Simulation summary

According to r2SCAN+rVV10, C5H9LuN2O8 (space group #20) has a C11 of 77.4 GPa, a C12 of 37.6 GPa, a C13 of 33.1 GPa, a C22 of 97.4 GPa, a C23 of 51.0 GPa and a C33 of 51.5 GPa.
According to DFT-r2SCAN, Au1 Ca1 Ga1 Mg1 (space group #38) has a width of the energy range where the principal components of Re ε differ in sign of 0.00 eV and an average interband contribution to Im(ε) in the 800–2500 nm range of 37.
According to r2SCAN+rVV10 shifted to the HSE06 gap, Br2 Np1 O2 (space group #139) has a long-wavelength limit of the optical refractive index n∞ of 2.36, an optical dielectric constant of 5.58, a n(589 nm) of 2.88, a birefringence in the long-wavelength limit of 0.554, a birefringence Δn at 589 nm of 1.125 and a direct absorption edge (α = 1 μm⁻¹) of 2.27 eV.
At the r2SCAN+rVV10 level, Pa1 Pt1 Rb1 Se3 (space group #63) shows an energy separation between the two highest valence bands of 0.03 eV.
At the DFT-r2SCAN level, Y2MgRh4Ge3 (space group P-4m2) shows a D(EF) of 0.56 per eV per atom.
At the r2SCAN+rVV10 level, C7H7NO4 (space group #33) shows an average volume per atom of 9.2 Å^3/atom.
According to r2SCAN+U, Al1 Cr2 O7 Sr2 Y1 (space group #46) has a mh* (∥ a) of 0.78 m_0, a hole eff. mass (b direction) of 12 m_0 and a hole effective mass along the c axis of 12 m_0.
At the DFT-r2SCAN level, Au4 Cu4 Zn1 (space group #139) shows a plasma frequency of 7.34 eV, a Fermi velocity vF (rms) of 10.9 ×10⁵ m/s, a resistivity–mean free path product (ρλ) of 10.5 ×10⁻¹⁶ Ω m², an ωp,min of 7.26 eV, a maximum plasma energy ħω_p of 7.51 eV and a ρ0λ along the best axis of 9.64 ×10⁻¹⁶ Ω m².
According to r2SCAN+rVV10, C3 Cl4 S2 (space group #14) has an n-type DOS effective mass of 4.7 m_0, a CB effective density of states at room temperature of 2.6e+20 cm⁻³, an energy separation between the two lowest conduction bands of 0.00 eV, a valence-band hole effective mass of 4.2 m_0, a hole DOS mass mdh of 9.2 m_0 and an effective density of states for holes at room temperature of 7e+20 cm⁻³.
At the r2SCAN+rVV10 level, Cd2 S1 Te1 (space group #160) shows an effective mass of holes in the a–b plane of 0.42 m_0 and a hole effective mass along the c axis of 3.6 m_0.
According to r2SCAN+rVV10 shifted to the HSE06 gap, C13H13N3O4 (space group #7) has a direct absorption edge (α = 1 μm⁻¹) of 2.85 eV, a computed absorption onset energy minus bandgap of 0.08 eV, a direct absorption edge (α = 10 μm⁻¹) of 3.95 eV, an α_dir(589 nm) of 0.00 per μm and a photovoltaic efficiency limit of a 0.5 μm film from direct optical transitions of 2.6 %.
At the DFT-r2SCAN level, Ag4BiF8 (space group R-3m) shows a magnetic polarization J of 0.049 T and a spin polarization at EF of -100 %.